Simulation summary

monoclinic ZrO2 (space group P21/c), Mg on Zr's site next to Ta on Zr's site, charge 0, spin 1/2, about C1 symmetry, nucleus: Zr with 7 O at 2.03 to 2.27 Å, 2.2 Å from the atom with the most spin by r²SCAN on HSE06 geometries (remark: this charge is never the stable one; the isotropic part lacks core polarization; in a test radical the isotropic part was over 25% off the all-electron value) => axial ⁹¹Zr hyperfine coupling b (A∥ = a + 2b) 0.59 MHz
wurtzite aluminium nitride, Zr(Al)-Ge(Al) associate, charge -1, spin 1/2, about Cs symmetry, nucleus: Zr with 4 N at 2.01 to 2.28 Å and 1 Ge at 2.60 Å, part of the defect and with the most spin by DFT-HSE06 (remark: hardly checked against measurements for such a metal; the orbital term is left out, and may be large; the isotropic part lacks core polarization) => axial ⁹¹Zr hyperfine coupling b (A∥ = a + 2b) 13.7 MHz
HfZrO4 (space group Pc), Al on Hf's site next to Y on Hf's site, polar orthorhombic phase, Hf and Zr in alternate (001) planes, charge -1, spin 1/2, about C1 symmetry, nucleus: Zr with 7 O at 2.02 to 2.33 Å, 2.33 Å from the atom with the most spin by PBEsol on HSE06 geometries (remark: this charge is never the stable one; the isotropic part lacks core polarization) => axial ⁹¹Zr hyperfine coupling b (A∥ = a + 2b) -0.36 MHz